Simulation summary

crystal & system & theory & remark & vacuum level with the adsorbate relative to that of the adsorbate-free surface [eV] \\
\hline
(101)-oriented α-cristobalite SiO$_{2}$ with a single-silanol surface concentration of 4.9 × 10¹⁴ cm⁻² & adsorbed product of the step O-SiH(NMe2)2* → O-SiH2(NMe2)* + MeN=CH2 (earlier: SiH(NMe2)3 binds at O-H and loses NMe2 as HNMe2), coverage 0.61 per nm² & r2SCAN on r2SCAN+rVV10 geometries & the product may have lower forms & -0.49 \\
amorphous Al$_{2}$O$_{3}$ with 7.2 OH groups/nm² & intact adsorbed Ti(OMe)4, coverage 0.90 per nm² & r2SCAN on r2SCAN+rVV10 geometries & one small patch, and a learned potential made the glass; the surface is metastable, as it has a lower form & -0.60 \\
amorphous HfO$_{2}$ with 6.7 OH groups/nm² & intact adsorbed HfBr4, coverage 0.84 per nm² & r2SCAN on r2SCAN+rVV10 geometries & one small patch, and a learned potential made the glass & 1.49 \\
Si(100)-(2×1), with one H on each dimer atom & reacted butanal (turned into C4H9O (with H from the slab, on Si)), coverage 0.85 per nm² & r2SCAN on r2SCAN+rVV10 geometries & other products may be lower & -0.10 \\